Computed values

the study of adsorption in HSE06 (starting from r2SCAN's structures) predicts that the (031) CoNi$_{2}$Si$_{6}$ surface (space group Immm) has a hydrogen adsorption energy calculated with the HSE06 hybrid functional of -0.11 eV, a sulfur adsorption energy calculated with the HSE06 hybrid functional of -0.76 eV and an E$_{ads}$(H) − E$_{ads}$(S) (HSE06) of 0.65 eV.
the study of adsorption in HSE06 (starting from r2SCAN's structures) predicts that the (100) pyrite N$_{2}$Pt surface (remark: at this coverage) has a hydrogen adsorption energy calculated with the HSE06 hybrid functional of 0.40 eV.
the study of adsorption in HSE06 (starting from r2SCAN's structures) gives the (01-111) Cu$_{4}$Ga$_{2}$Ni$_{2}$Zn$_{5}$ surface (space group R-3m) a hydrogen adsorption energy calculated with the HSE06 hybrid functional of -0.53 eV, a ΔE$_{ads}$(CO) at the HSE06 level of -1.45 eV and a ΔE$_{ads}$(H) − ΔE$_{ads}$(CO) (HSE06) of 0.92 eV.
the study of adsorption in HSE06 (starting from r2SCAN's structures) predicts that the (110) surface of NiCuZnGa (space group F-43m) has a hydrogen adsorption energy calculated with the HSE06 hybrid functional of -0.31 eV.
the study of adsorption in HSE06 (starting from r2SCAN's structures) gives the (0001) Al$_{2}$CNb$_{2}$ surface (space group P-3m1) a hydrogen adsorption energy calculated with the HSE06 hybrid functional of -0.38 eV.
the study of adsorption in HSE06 (starting from r2SCAN's structures) gives the (102) surface of ZnGa2SnP4 (space group I-42m) (slab: large) a hydrogen adsorption energy calculated with the HSE06 hybrid functional of -0.56 eV.
the study of adsorption in HSE06 (starting from r2SCAN's structures) predicts that the (001) AcBaNO$_{3}$Si surface (space group Pnma) (remark: at this coverage) has a hydrogen adsorption energy calculated with the HSE06 hybrid functional of 0.42 eV.
the study of adsorption in HSE06 (starting from r2SCAN's structures) gives the (110) Al$_{2}$CMo$_{3}$ surface (space group P4$_{1}$32) a hydrogen adsorption energy calculated with the HSE06 hybrid functional of -0.96 eV, a nitrogen adsorption energy calculated with the HSE06 hybrid functional of -1.17 eV and an E$_{ads}$(H) − E$_{ads}$(N) (HSE06) of 0.20 eV.
the study of adsorption in HSE06 (starting from r2SCAN's structures) predicts that the (0001) Ni$_{3}$Pb$_{2}$S$_{2}$ surface (space group R-3m) has a hydrogen adsorption energy calculated with the HSE06 hybrid functional of -0.17 eV, a ΔE$_{ads}$(CO) at the HSE06 level of -0.89 eV and a ΔE$_{ads}$(H) − ΔE$_{ads}$(CO) (HSE06) of 0.71 eV.
the study of adsorption in HSE06 (starting from r2SCAN+rVV10's structures) predicts that the (001) Rh$_{2}$Sb$_{2}$SnZr surface (space group P-4m2) has a hydrogen adsorption energy calculated with the HSE06 hybrid functional of -0.21 eV.
the study of adsorption in HSE06 (starting from r2SCAN+rVV10's structures) gives the (100) defect chalcopyrite In$_{2}$Se$_{4}$Zn surface a hydrogen adsorption energy calculated with the HSE06 hybrid functional of 0.33 eV.
the study of adsorption in HSE06 (starting from r2SCAN's structures) predicts that the (310) Cu$_{7}$Ge$_{2}$ surface (space group C2/m) has a hydrogen adsorption energy calculated with the HSE06 hybrid functional of -0.36 eV, a sulfur adsorption energy calculated with the HSE06 hybrid functional of -0.79 eV and an E$_{ads}$(H) − E$_{ads}$(S) (HSE06) of 0.43 eV.
the study of adsorption in HSE06 (starting from r2SCAN's structures) predicts that the (001) Ga$_{2}$LaPd$_{2}$ surface (space group I4/mmm) has a hydrogen adsorption energy calculated with the HSE06 hybrid functional of -0.44 eV, a ΔE$_{ads}$(CO) at the HSE06 level of -1.36 eV and a ΔE$_{ads}$(H) − ΔE$_{ads}$(CO) (HSE06) of 0.92 eV.
the study of adsorption in HSE06 (starting from r2SCAN's structures) gives the (10-11) Hf$_{15}$N$_{32}$Sc$_{16}$W surface (space group R-3m) (remark: on one of two sides that nearly tie) a hydrogen adsorption energy calculated with the HSE06 hybrid functional of -0.48 eV.
the study of adsorption in HSE06 (starting from r2SCAN's structures) predicts that the (010) GeHfSi surface (space group Cmcm) has a hydrogen adsorption energy calculated with the HSE06 hybrid functional of -0.06 eV, a ΔE$_{ads}$(OH) at the HSE06 level of -0.09 eV and a ΔE$_{ads}$(H) − ΔE$_{ads}$(OH) (HSE06) of 0.02 eV.
the study of adsorption in HSE06 (starting from r2SCAN's structures) gives the (001) AlW$_{3}$ surface (space group P4/nmm) a hydrogen adsorption energy calculated with the HSE06 hybrid functional of 0.02 eV.
the study of adsorption in HSE06 (starting from r2SCAN's structures) predicts that the (0001) Ni$_{3}$SiTe$_{5}$ surface (space group P31m) has a hydrogen adsorption energy calculated with the HSE06 hybrid functional of -0.40 eV, a sulfur adsorption energy calculated with the HSE06 hybrid functional of -0.22 eV and an E$_{ads}$(H) − E$_{ads}$(S) (HSE06) of -0.19 eV.
the study of adsorption in HSE06 (starting from r2SCAN's structures) gives the (210) Ba$_{2}$MnO$_{3}$ surface (space group Pnma) a hydrogen adsorption energy calculated with the HSE06 hybrid functional of 0.03 eV.
the study of adsorption in HSE06 (starting from r2SCAN's structures) predicts that the (001) BC$_{2}$Sc$_{2}$ surface (space group I4/mmm) has a hydrogen adsorption energy calculated with the HSE06 hybrid functional of -0.12 eV.
the study of adsorption in HSE06 (starting from r2SCAN's structures) predicts that the (10-10) Au$_{4}$IrPd$_{11}$Sb$_{6}$Sn$_{10}$ surface (space group P-3m1) has a hydrogen adsorption energy calculated with the HSE06 hybrid functional of -0.31 eV.
the study of adsorption in HSE06 (starting from r2SCAN's structures) gives the (01-12) CN$_{3}$Zr$_{6}$ surface (space group R3) (remark: on one of two sides that nearly tie) a hydrogen adsorption energy calculated with the HSE06 hybrid functional of -1.31 eV, a nitrogen adsorption energy calculated with the HSE06 hybrid functional of -2.32 eV and an E$_{ads}$(H) − E$_{ads}$(N) (HSE06) of 1.01 eV.
the study of adsorption in HSE06 (starting from r2SCAN's structures) predicts that the (101) Ga$_{2}$Li$_{2}$MgN$_{8}$Sr$_{4}$Zn$_{3}$ surface (space group P1) (slab: large) (remark: on one of two sides that nearly tie; at this coverage) has a hydrogen adsorption energy calculated with the HSE06 hybrid functional of -0.72 eV.
the study of adsorption in HSE06 (starting from r2SCAN+rVV10's structures) predicts that the (100) K$_{2}$OPt$_{2}$S$_{7}$V$_{2}$ surface (space group Pmn2$_{1}$) (slab: large) has a hydrogen adsorption energy calculated with the HSE06 hybrid functional of 0.15 eV.
the study of adsorption in HSE06 (starting from r2SCAN's structures) gives the (0001) In$_{2}$Pt$_{9}$Ta surface (space group P-3m1) a hydrogen adsorption energy calculated with the HSE06 hybrid functional of -0.79 eV, a sulfur adsorption energy calculated with the HSE06 hybrid functional of -1.27 eV and an E$_{ads}$(H) − E$_{ads}$(S) (HSE06) of 0.48 eV.
the study of adsorption in HSE06 (starting from r2SCAN's structures) gives the (001) Ga$_{10}$GeRu$_{12}$Ta$_{3}$ surface (space group Amm2) a hydrogen adsorption energy calculated with the HSE06 hybrid functional of -0.50 eV, a ΔE$_{ads}$(CO) at the HSE06 level of -0.53 eV and a ΔE$_{ads}$(H) − ΔE$_{ads}$(CO) (HSE06) of 0.02 eV.
the study of adsorption in HSE06 (starting from r2SCAN's structures) predicts that the (001) Hg$_{2}$Os$_{2}$Zr$_{3}$ surface (space group I4/mmm) has a hydrogen adsorption energy calculated with the HSE06 hybrid functional of 0.53 eV.
the study of adsorption in HSE06 (starting from r2SCAN+D4's structures) predicts that the (001) surface of Sc3RhS6 (space group C2/c) (slab: large) has a hydrogen adsorption energy calculated with the HSE06 hybrid functional of -0.03 eV.
the study of adsorption in HSE06 (starting from r2SCAN's structures) predicts that the (110) B3 AlP surface (remark: at this coverage) has a hydrogen adsorption energy calculated with the HSE06 hybrid functional of 0.61 eV.
the study of adsorption in HSE06 (starting from r2SCAN's structures) predicts that the (11-20) IrO$_{6}$Sr$_{4}$ surface (space group R-3c) has a hydrogen adsorption energy calculated with the HSE06 hybrid functional of -1.07 eV.
the study of adsorption in HSE06 (starting from r2SCAN's structures) predicts that the (11-20) surface of 2H-SiC (space group P63mc) (slab: large) has a hydrogen adsorption energy calculated with the HSE06 hybrid functional of -0.70 eV.
the study of adsorption in HSE06 (starting from r2SCAN's structures) predicts that the (10-1) surface of Pt4B3 (space group C2/c) has a hydrogen adsorption energy calculated with the HSE06 hybrid functional of -0.97 eV.
the study of adsorption in HSE06 (starting from r2SCAN+rVV10's structures) gives the (101) Li$_{3}$S$_{4}$Sb surface (space group I-42m) a hydrogen adsorption energy calculated with the HSE06 hybrid functional of 0.41 eV.